Relaxed structures from a DFT study of the gas-phase ligand exchange RhCl3 + SiH2Cl2 → RhHCl2 + SiHCl3

They can include metastable forms and fragments. Learned potentials proposed many of the starting structures.

The products' complex (5 Cl, 2 H, 1 Rh and 1 Si atoms, singlet), relaxed in ωB97X-D3(BJ):
9
pbc="F F F"
Rh -0.708 -0.116 0.73
Cl -2.866 -0.035 0.169
Cl -1.165 0.255 2.892
Cl 1.772 -0.25 1.108
Cl 1.527 1.406 -1.819
Si 0.999 -0.247 -0.82
H -0.613 1.341 0.428
H -0.605 -0.465 -0.915
Cl 1.658 -1.889 -1.773

The reactants' complex (5 Cl, 2 H, 1 Rh and 1 Si atoms, singlet), relaxed in ωB97X-D3(BJ):
9
pbc="F F F"
Rh -0.606 -0.853 0.173
Cl 0.021 -0.922 -1.957
Cl -0.668 -3.043 0.552
Cl -2.783 -0.78 -0.233
Cl 0.808 2.503 1.62
Si 0.802 1.126 0.144
H 1.352 1.662 -1.099
H -0.759 0.852 -0.007
Cl 1.832 -0.545 0.807

The reactants' complex (5 Cl, 2 H, 1 Rh and 1 Si atoms, singlet), relaxed in ωB97X-D3(BJ):
9
pbc="F F F"
Rh 0.067 -0.815 -0.602
Cl 2.192 -1.273 0.125
Cl -0.567 -2.919 -0.231
Cl -1.936 -0.332 -1.605
Cl 1.463 1.694 1.709
Si 0.096 1.136 0.388
H -0.493 -0.661 0.817
H 0.637 0.808 -1.082
Cl -1.459 2.362 0.481
